V3Si2 (221) [P4/mbm]
functional: GGA-PBEsol
vacuum work function: 4.59 eV

Ag2HgGeTeS3 [Cm], (010) surface
functional: r²SCAN+rVV10
γ_surf: 0.46 J m-2

TiGeO4 [P-421m]
functional: r²SCAN+rVV10
volumetric mass density: 5.21 g/cm^3
energy relative to competing phases: 46 meV atom⁻¹
crystal binding energy relative to isolated atoms: 5.99 eV atom⁻¹

LaNb7O12 [P21/c], Be_i defect
functional: the study of a defect (r²SCAN, against HSE06's band edges)
ΔHf of the defect at EF = E_VBM + Eg/2 in its most favorable growth limit: 0.44 eV
interstitial formation energy at mid-gap (elemental reference): -1.38 eV

Sc2GeTe4 [C2/m]
functional: the study of doping limits (r²SCAN+rVV10, against HSE06's band edges)
p-type doping limit above the VBM: 0.58 eV
n-type doping limit below the conduction band minimum: 0.94 eV
larger of the n-type and p-type doping limits: 0.94 eV

B1 LaSb
functional: r²SCAN+rVV10
magnetization M: 0.00 Bohr magnetons per atom

Hf3CS3 [P21/m]
functional: r²SCAN
volumetric mass density: 8.64 g/cm^3
energy relative to competing phases: 12 meV atom⁻¹
crystal binding energy relative to isolated atoms: 6.69 eV atom⁻¹
electronic density of states at the Fermi level N(EF): 0.19 per eV per atom

Ba3GeO4 [Pmn21]
functional: HSE
theoretical direct gap Eg^dir: 3.59 eV
theoretical Eg^SOC: 3.58 eV